Q: What does r²SCAN give for rhombohedral Ti3Al4C6 (R-3m, #166)?
A: The shortest Al–C distance is 1.89 Å and the shortest Ti–C distance is 2.21 Å.

Q: What does r2SCAN+rVV10 give for (NH4)2Cd3(SO4)3(OH)2·2H2O (Cmc21)?
A: The shortest H–O distance is 0.97 Å, the shortest N–H distance is 1.03 Å, the shortest S–O distance is 1.47 Å and the shortest Cd–O distance is 2.23 Å.